Simulation summary

Q: What does DFT (PBEsol) give for GeSiO4 (P-6m2) (at 4 GPa) (remark: doubtful)?
A: The direction-averaged hole mass m_h (harmonic mean) is 1.785 m₀.

Task: estimate the DFT-LDA result for CsCl-type AuCs.
Answer: direction-averaged hole mass m_h (harmonic mean) 0.191 m₀

Q: What does r2SCAN meta-GGA give for O4SiSn (P321)?
A: The direction-averaged hole mass m_h (harmonic mean) is 1.544 m₀.

Task: estimate the PBE+D3(BJ) result for AsF8Ta (Cmmm) (external pressure of 0.5 GPa) (remark: doubtful).
Answer: direction-averaged hole mass m_h (harmonic mean) 2.597 m₀

Task: estimate the GFN1-xTB (tight binding) result for AlB5N6 (Cm) (+0.8% biaxial strain in the (001) plane) (remark: doubtful).
Answer: direction-averaged hole mass m_h (harmonic mean) 2.188 m₀

Q: What does DFT (PBE) give for BaHf2O6Pb (Amm2) (remark: doubtful)?
A: The direction-averaged hole mass m_h (harmonic mean) is 1.619 m₀.

Q: What does WC give for SSe4Zn5 (R3m) (under biaxial strain of +1% in the (0001) plane)?
A: The direction-averaged hole mass m_h (harmonic mean) is 0.263 m₀, the total energy per atom referenced to zero strain is 1.719 meV atom⁻¹ and the average in-plane stress (tensile positive) is 1.273 GPa.

Q: What does PBE+D3(BJ) give for Se3Te2Zn5 (Imm2) (uniaxial strain ε = +2% along [001])?
A: The direction-averaged hole mass m_h (harmonic mean) is 0.378 m₀, the total energy per atom referenced to zero strain is 1.430 meV atom⁻¹ and the stress along the uniaxial loading direction (positive for tension) is 0.881 GPa.

Task: estimate the DFT (PBE) result for NaCl-type INa (under biaxial strain of -1% in the (111) plane).
Answer: direction-averaged hole mass m_h (harmonic mean) 0.821 m₀, total energy per atom referenced to zero strain 0.603 meV atom⁻¹ and average in-plane stress (tensile positive) -0.278 GPa

Q: What does r2SCAN meta-GGA give for AsNa6O8P (P23) (remark: doubtful)?
A: The direction-averaged hole mass m_h (harmonic mean) is 5.001 m₀.

Task: estimate the r2SCAN+rVV10 result for AlAsB2N2 (Cm).
Answer: direction-averaged hole mass m_h (harmonic mean) 1.115 m₀

Task: estimate the DFT-LDA result for Al2MgO6Sn (R32) (external pressure of 12 GPa).
Answer: direction-averaged hole mass m_h (harmonic mean) 0.726 m₀

Task: estimate the DFT (PBEsol) result for Ge7S3Se4 (R3m) (ordered, space group R3m, 29% unlike pairs) (remark: doubtful: the gap is so narrow that the bands may be inverted).
Answer: direction-averaged hole mass m_h (harmonic mean) 0.162 m₀

Q: What does r2SCAN meta-GGA give for a nanosheet of MoSSe (remark: doubtful)?
A: The direction-averaged hole mass m_h (harmonic mean) is 0.578 m₀.

Q: What does DFT (PBE) give for Sc3InN4 (R-3m) (+1.6% biaxial strain in the (0001) plane)?
A: The direction-averaged hole mass m_h (harmonic mean) is 0.556 m₀, the total energy per atom referenced to zero strain is 7.850 meV atom⁻¹ and the average in-plane stress (tensile positive) is 6.648 GPa.

Task: estimate the PBE+D3(BJ) result for AgLa3S7Si (P6_3) (under biaxial strain of -1% in the (0001) plane).
Answer: direction-averaged hole mass m_h (harmonic mean) 1.168 m₀

Q: What does DFT (PBE) give for NO8TaY2 (Cm) (remark: doubtful)?
A: The direction-averaged hole mass m_h (harmonic mean) is 4.249 m₀.

Q: What does DFT (PBEsol) give for a sheet of WMoSe4 (on the lattice of WMoS4)?
A: The direction-averaged hole mass m_h (harmonic mean) is 0.638 m₀.

Q: What does DFT (PBEsol) give for Al2InN6Sc3 (P31m)?
A: The direction-averaged hole mass m_h (harmonic mean) is 1.319 m₀, the Voigt–Reuss–Hill shear modulus is 56.56 GPa, the E_Hill is 150.9 GPa, the elastic constant C11 is 260.9 GPa and the elastic constant C12 is 131.0 GPa.

Q: What does DFT-LDA give for Br4Ge (P-43m) (remark: doubtful)?
A: The direction-averaged hole mass m_h (harmonic mean) is 2.278 m₀.

Q: What does SCAN give for Zn2InGa3O8 (R-3m) (on the lattice of Zn2InAl3O8) (remark: doubtful)?
A: The direction-averaged hole mass m_h (harmonic mean) is 2.681 m₀.

Q: What does GFN1-xTB (tight binding) give for SnSi7C8 (R3m)?
A: The direction-averaged hole mass m_h (harmonic mean) is 1.430 m₀.

Task: estimate the WC result for Be3Mg3S8Zn2 (C2/m) (external pressure of 8 GPa).
Answer: direction-averaged hole mass m_h (harmonic mean) 0.577 m₀

Q: What does DFT (PBE) give for LiO (P-62m)?
A: The direction-averaged hole mass m_h (harmonic mean) is 1.533 m₀.